Computed values

K5NaAu2O2 in I4/mmm by r2SCAN (remark: doubtful: it includes the strain energy of another functional's geometry) => ΔE_mix vs. Pm-3m K3AuO and Pm-3m Na3AuO 3.615 meV/atom